Calculated properties

* a free-standing (001) film of 6 cation layers cut from antipolar orthorhombic (Pbca) ZrO2, indexed on a 10.1 × 5.3 × 5.1 Å cell, with 2 × (O replaced by NH) on each face per 53 Å² cell: r2SCAN+rVV10 (remark: not checked against measurements) mean cation–NH2 bond distance for 2-fold coordinated NH2 at the surface 2.26 Å, avg. NH2 Bader charge (at the surface, bound to 2 cations) -0.60 e, mean d(M–O_2c) at the surface 2.01 Å, average Bader charge of surface O_2c -1.25 e, mean d(M–O_3c) at the surface 2.16 Å, average Bader charge of surface O_3c -1.35 e